WC gives TaTiSi$_{4}$ (F222) an average DOS within approximately ±0.4 eV of the Fermi level of 0.288 states/eV per atom.

LDA predicts that WTaN (R$\bar{3}$m) (superlattice period 4 + 4) has an average DOS within approximately ±0.4 eV of the Fermi level of 0.526 states/eV per atom.

r2SCAN gives W$_{6}$MoTa (R$\bar{3}$m) (superlattice period 2 + 2) an average DOS within approximately ±0.4 eV of the Fermi level of 0.389 states/eV per atom.

WC gives MoNbS$_{4}$ (P$\bar{6}$m2) (remark: doubtful) an average DOS within approximately ±0.4 eV of the Fermi level of 0.359 states/eV per atom.